## HfTiZn2 (space group Fm-3m)
r²SCAN results
V/N: 16.5 Å^3/atom

## ScAl3N4 (space group Pm), +1% biaxial strain in the (100) plane
r²SCAN results
longest N–neighbour distance in the first coordination sphere: 2.154 angstrom
ε<sub>zz</sub> (z normal to the (100) plane): -0.972 %

## rhombohedral Zr<sub>2</sub>Ir<sub>3</sub>Ga<sub>2</sub> (space group R-3m)
PET-OMat-S (machine-learned potential) results
remark: doubtful: the cell is unstable against strain in DFT
elastic modulus C<sub>11</sub>: 236.4 GPa
elastic modulus C<sub>12</sub>: 136.4 GPa
elastic modulus C<sub>13</sub>: 114.4 GPa
elastic modulus C<sub>33</sub>: 248.5 GPa
elastic modulus C<sub>44</sub>: 2.70 GPa

## rhombohedral In<sub>3</sub>Ga<sub>2</sub>P<sub>2</sub>Sb<sub>3</sub> (space group R3m)
LDA results
bulk modulus K: 56 GPa